First-principles data

- Ba3In2O4S2 (I4/mmm), (101) surface, 4.2 Å film: r2SCAN meta-GGA surface energy 0.79 J/m²
- hexagonal scandium niobium nitride (ScNbN2) (P63/mmc, no. 194), (11-20) slab, d_slab = 7.6 Å: r2SCAN meta-GGA surface energy 3.11 J/m²
- tetragonal PtNi2 intermetallic (I41/amd, no. 141), (001) slab, d_slab = 22.0 Å: r2SCAN meta-GGA surface energy 2.07 J/m²
- LaCoPdSb2 (P4/nmm), (110) surface, 4.5 Å film: MACE-MPA-0 (machine-learned potential) surface energy 0.73 J/m²
- (010) orthorhombic magnesium ditelluride surface (Pnnm, no. 58), d_slab = 17.6 Å: PET-OMAD-S (machine-learned potential) surface energy 0.32 J/m²
- CaCuBi (F-43m), (110) surface, 7.0 Å film: SOGGA (remark: doubtful: it includes the strain energy of another functional's geometry) surface energy 0.87 J/m²
- hexagonal HfCuZn intermetallic (P-62m, no. 189), (10-10) slab, d_slab = 5.8 Å: r2SCAN meta-GGA surface energy 2.33 J/m²
- Pd5Te2 (C2/m), (001) surface, 11.8 Å film: HSE06 hybrid DFT (remark: doubtful: it includes the strain energy of another functional's geometry) surface energy 0.71 J/m²
- (0001) hexagonal YH3O3 surface, d_slab = 3.5 Å: vdW-DF3-opt1 (remark: doubtful: it includes the strain energy of another functional's geometry) surface energy 0.46 J/m²
- hexagonal tantalum cobalt silicide (Ta2Co3Si) (P63/mmc, no. 194), (10-10) slab, d_slab = 12.5 Å: r²SCAN+rVV10 (remark: doubtful: it includes the strain energy of another functional's geometry) surface energy 3.61 J/m²
- (11-20) rhombohedral CdGaAsS surface (R3m, no. 160), d_slab = 4.0 Å: HSE06 hybrid DFT surface energy 0.39 J/m²
- hexagonal zirconium platinum silicide (ZrPtSi) (P63mc, no. 186), (10-10) slab, d_slab = 10.9 Å: PET-MAD-S 1.6 (machine-learned potential) (remark: doubtful: the cells may differ in a second way, such as a distortion that only some of them made, so their differences needn't come from the stated change) surface energy 1.96 J/m²
- tetragonal Mg5ZnGa4 intermetallic (P4/mmm, no. 123), (110) slab, d_slab = 7.0 Å: HSE06 hybrid DFT (remark: doubtful: it includes the strain energy of another functional's geometry) surface energy 0.64 J/m²
- trigonal mercury zinc sulfide (HgZn3S4) (P3m1, no. 156), (11-20) slab, d_slab = 3.9 Å: HSE06 hybrid DFT surface energy 0.25 J/m²
- (100) tetragonal LaPdGeP surface (P4/nmm, no. 129), d_slab = 10.4 Å: vdW-DF-cx (remark: doubtful: it includes the strain energy of another functional's geometry) surface energy 1.41 J/m²
- tetragonal NbV5W4 intermetallic (P4/mmm, no. 123), (110) slab, d_slab = 8.6 Å: MACE-MPA-0 (machine-learned potential) surface energy 2.74 J/m²
- (110) orthorhombic Sr2OTe surface (Cmcm, no. 63), d_slab = 16.2 Å: HISS+SOC (remark: doubtful: it includes the strain energy of another functional's geometry) surface energy 0.66 J/m²
- (11-20) ReB2-type ruthenium diboride surface, d_slab = 8.7 Å: DFT-LDA (remark: doubtful: it includes the strain energy of another functional's geometry) surface energy 3.14 J/m²
- Ca4Ag2ZnGa (R-3m), (11-20) surface, 7.7 Å film: DFT (PBEsol) surface energy 0.77 J/m²
- rhombohedral Sc4Rh2CuZn intermetallic (R-3m, no. 166), (10-10) slab, d_slab = 5.3 Å: SG4 (remark: doubtful: it includes the strain energy of another functional's geometry) surface energy 1.69 J/m²
- CePtZn (Pnma), (001) surface, 4.0 Å film: r²SCAN+SOC (remark: doubtful: it includes the strain energy of another functional's geometry) surface energy 1.23 J/m²
- LaPd2Ga (R-3m), (11-20) surface, 13.1 Å film: rev-vdW-DF2 (remark: doubtful: it includes the strain energy of another functional's geometry) surface energy 1.27 J/m²
- orthorhombic titanium zinc silicide (Ti2Zn5Si) (Pbam, no. 55), (100) slab, d_slab = 5.5 Å: HSE06 hybrid DFT (remark: doubtful: it includes the strain energy of another functional's geometry) surface energy 1.85 J/m²
- (11-20) rhombohedral niobium gallium carbide surface (R-3m, no. 166), d_slab = 6.2 Å: HSE06 hybrid DFT (remark: doubtful: it includes the strain energy of another functional's geometry) surface energy 2.53 J/m²
- tetragonal Hf3Cu intermetallic (P4/mmm, no. 123), (110) slab, d_slab = 6.6 Å: r²SCAN+rVV10 surface energy 2.15 J/m²
- tetragonal FePt4 intermetallic (I4/m, no. 87), (110) slab, d_slab = 8.7 Å: DFT (PBEsol) surface energy 2.49 J/m²
- Ga3NAsSb (Imm2), (100) surface, 7.5 Å film: r2SCAN meta-GGA surface energy 0.38 J/m²
- monoclinic AgAl intermetallic (P21/m, no. 11), (001) slab, d_slab = 13.3 Å: HSE06 hybrid DFT (remark: doubtful: it includes the strain energy of another functional's geometry) surface energy 0.93 J/m²
- rhombohedral Ru2PtAg intermetallic (R3m, no. 160), (11-20) slab, d_slab = 8.1 Å: PET-OMAD-S (machine-learned potential) surface energy 2.35 J/m²
- Ag4Zn3 (I4/mmm), (100) surface, 7.6 Å film: DFT (PBEsol) surface energy 1.22 J/m²
- TiNbVIr (F-43m), (110) surface, 8.7 Å film: r²SCAN+SOC surface energy 2.56 J/m²
- rhombohedral Sc4RhPt2Zn intermetallic (R-3m, no. 166), (10-10) slab, d_slab = 4.0 Å: HSE12s (remark: doubtful: it includes the strain energy of another functional's geometry) surface energy 1.53 J/m²